DFT results

Compound & Space group & System & Functional & Volume [Å³/atom] \\
\hline
trigonal lithium aluminum disulfide (LiAlS$_{2}$) & P3m1 & -1.5% biaxial strain in the (0001) plane & WC & 19 \\